Calculated properties

Q: What does hybrid DFT (HSE06) give for orthorhombic BeZnS2(010) surface (space group Pmn21, No. 31) (film thickness 7.2 Å)?
A: The electron affinity is 2.48 eV.

Q: What does DFT (r2SCAN) give for a zirconium substitutional on yttrium (Zr_{Y}) in monoclinic YCuS2 (space group P21/c, No. 14) (1 of 8 replaced)?
A: The cell parameter a is 6.352 angstrom, the unit-cell edge length b is 6.964 angstrom, the unit-cell parameter c is 6.701 angstrom, the ⟨d⟩ from the doped site to its 11 NNs is 2.933 angstrom and the atomic volume change ΔΩ/Ω0 is -1.094 %.

Q: What does DFT (r2SCAN) give for tetragonal AgCuAl2Se4(100) surface (space group I-42m, No. 121) (film thickness 11.2 Å)?
A: The mean NN distance is 2.375 angstrom, the slab thickness between the outermost nuclei is 11.65 angstrom and the smallest interatomic separation is 2.209 angstrom.

Q: What does hybrid DFT (HSE06) give for monoclinic MgCd3S2Te2(010) surface (space group Cm, No. 8) (film thickness 8.7 Å)?
A: The calculated Eg^dir is 2.651 eV.

Task: estimate the DFT (r2SCAN) result for a lead substitutional on tin (Pb_{Sn}) in cubic CaLaAuSn (space group F-43m, No. 216) (1 of 8 replaced).
Answer: cell parameter a 7.643 angstrom, ⟨d⟩ from the doped site to its 8 NNs 3.336 angstrom and atomic volume change ΔΩ/Ω0 0.239 %

Task: estimate the AM05 result for an antimony substitutional on silicon (Sb_{Si}) in tetragonal HfRh4Zn2Si (space group P4/mmm, No. 123) (1 of 4 replaced).
Answer: DOS near EF (about ±0.4 eV) 0.289 states/eV per atom

Q: What does optB86b-vdW give for monoclinic Co7Ga3(110) surface (space group C2/m, No. 12) (film thickness 7.6 Å)?
A: The work function Φ is 4.76 eV.

Task: estimate the r²SCAN+rVV10 result for the (100) surface of ScZrSi (space group P4/nmm) (8.0 Å film).
Answer: calculated E_gap 0.00 eV

Task: estimate the DFT-PBEsol result for the (100) surface of β-ZrSi (space group Cmcm) (5.6 Å film).
Answer: calculated E_gap 0.00 eV
As measured, bulk ZrSi (B27, Pnma) has a band gap of 0 eV (metallic, no gap).

Q: What does hybrid DFT (HSE06) give for tetragonal CsZn4P3 (space group P4/mmm, No. 123)?
A: The calculated maximum gap around the Fermi energy is 0.888 eV and the calculated E_LUMO − E_HOMO is 0.888 eV.

Task: estimate the vdW-DF-C09 result for a neutral rhodium-on-yttrium antisite defect (Rh_{Y}) in hexagonal Y2Rh3Si (space group P63/mmc, No. 194) (36-atom cell, chemical potentials of the pure elements) (remark: doubtful: it includes the strain energy of another functional's geometry).
Answer: formation energy 1.96 eV

Q: What does hybrid DFT (HSE06) give for a neutral rubidium monovacancy (V_{Rb}) in monoclinic Rb2Zn3O4 (space group C2/c, No. 15) (36-atom host supercell)?
A: The calculated maximum gap around the Fermi energy is 2.980 eV, the calculated E_LUMO − E_HOMO is 0.000 eV, the total magnetic moment per cell is 1 Bohr magnetons and the highest spin moment of any atom is 0.131 Bohr magnetons.